Task: estimate the r2SCAN+rVV10 result for 1H-WS₂ monolayer, free-standing, with one top-side S point vacancy and one V atom (where it lands from below) (remark: this method missed its lab check).
Answer: out-of-plane position relative to the sheet center plane -2.90 Å

Task: estimate the r2SCAN+rVV10 result for single Pd atom on suspended single-layer 1T-ZrS₂ with one V_S in the top face (where it lands from above) (remark: this method missed its lab check).
Answer: out-of-plane position relative to the sheet center plane 1.56 Å

Q: What does r2SCAN+rVV10 give for one cesium atom on free-standing monolayer 1H-MoS₂ with a vacancy of one molybdenum and three of its sulfur neighbours (cut from the upper face) (where it lands from above) (remark: this method missed its lab check)?
A: The out-of-plane position relative to the sheet center plane is 3.46 Å.

Q: What does r2SCAN+rVV10 give for Mn/GaS monolayer with one upper-face S monovacancy (one Mn atom, no substrate) (where it lands from below) (remark: this method missed its lab check)?
A: The out-of-plane position relative to the sheet center plane is -4.01 Å.

Q: What does r2SCAN+rVV10 give for one Ga atom on free-standing monolayer h-BN with a 21.8° tilt boundary of pentagons and heptagons, with B-B bonds (at the transition state for passing through)?
A: The out-of-plane position relative to the sheet center plane is -0.02 Å, the Bader charge on the Ga atom is 1.02 e, the Hirshfeld-partitioned spin magnetization on Ga is 0.14 Bohr magnetons, the total magnetic moment is 1 Bohr magnetons, the distance of closest approach between Ga and N atoms is 1.80 Å and the distance of closest approach between Ga and B atoms is 1.90 Å.

Task: estimate the r2SCAN+rVV10 result for single Cu atom on freestanding 1H-MoS₂ monolayer with two adjacent S vacancies in the top S layer (where it lands from above) (remark: this method missed its lab check).
Answer: out-of-plane position relative to the sheet center plane 1.82 Å

Q: What does r2SCAN+rVV10 give for one nickel atom on free-standing monolayer 1H-WS₂ with a vacancy of one tungsten and three of its sulfur neighbours (cut from the upper face) (at the transition state for passing through)?
A: The out-of-plane position relative to the sheet center plane is -0.18 Å, the Bader charge on the Ni atom is 0.30 e, the Hirshfeld-partitioned spin magnetization on Ni is 0.30 Bohr magnetons, the total magnetic moment is 2 Bohr magnetons, the distance of closest approach between Ni and S atoms is 2.15 Å and the distance of closest approach between Ni and W atoms is 2.79 Å.

Task: estimate the r2SCAN+rVV10 result for lone scandium atom on a free-standing one-layer 1H-WS₂ membrane with one missing S atom in the top face (where it lands from below) (remark: this method missed its lab check).
Answer: out-of-plane position relative to the sheet center plane -3.14 Å

Task: estimate the r2SCAN+rVV10 result for single Ni atom on suspended single-layer 1T-ZrS₂ with one V_S in the top face (where it lands from above) (remark: this method missed its lab check).
Answer: out-of-plane position relative to the sheet center plane 1.61 Å

Task: estimate the r2SCAN+rVV10 result for one Mg atom on suspended single-layer h-BN with a 21.8° tilt GB made of 5-7 rings, N-N bonded (where it lands from above) (remark: this method missed its lab check).
Answer: out-of-plane position relative to the sheet center plane 3.41 Å

Task: estimate the r2SCAN+rVV10 result for one Ru atom on free-standing monolayer 1H-WSe2 with one W vacancy (where it lands from above) (remark: this method missed its lab check).
Answer: out-of-plane position relative to the sheet center plane 2.51 Å

Q: What does r2SCAN+rVV10 give for one In atom on free-standing monolayer 1H-WSe2 with one W vacancy (at its deepest site)?
A: The out-of-plane position relative to the sheet center plane is 0.00 Å, the Bader charge on the In atom is 1.20 e, the Hirshfeld-partitioned spin magnetization on In is 0.09 Bohr magnetons, the total magnetic moment is 3 Bohr magnetons and the distance of closest approach between In and Se atoms is 2.68 Å.

Q: What does r2SCAN+rVV10 give for one Ni atom on suspended single-layer h-BN with a 21.8° tilt GB made of 5-7 rings, N-N bonded (at the transition state for passing through)?
A: The out-of-plane position relative to the sheet center plane is 0.22 Å, the Bader charge on the Ni atom is 0.70 e, the Hirshfeld-partitioned spin magnetization on Ni is 0.00 Bohr magnetons, the total magnetic moment is 0 Bohr magnetons, the distance of closest approach between Ni and N atoms is 1.75 Å and the distance of closest approach between Ni and B atoms is 1.93 Å.

Q: What does r2SCAN+rVV10 give for single Rh atom on suspended single-layer 1T-HfS₂ with one V_S in the top face (where it lands from below) (remark: this method missed its lab check)?
A: The out-of-plane position relative to the sheet center plane is -1.46 Å.

Task: estimate the rev-vdW-DF2 result for lone calcium atom on a free-standing one-layer 1H-TaS₂ membrane with one missing S atom in the top face (at the transition state for passing through).
Answer: out-of-plane position relative to the sheet center plane 0.33 Å, Bader charge on the Ca atom 1.35 e, Hirshfeld-partitioned spin magnetization on Ca 0.00 Bohr magnetons, total magnetic moment 0 Bohr magnetons, distance of closest approach between Ca and S atoms 2.51 Å and distance of closest approach between Ca and Ta atoms 3.24 Å

Q: What does rev-vdW-DF2 give for one Ir atom on free-standing monolayer 1H-NbS2 with one S vacancy in the upper face (where it lands from above) (remark: the same calculation in r2SCAN+rVV10 missed its lab check)?
A: The out-of-plane position relative to the sheet center plane is 1.56 Å.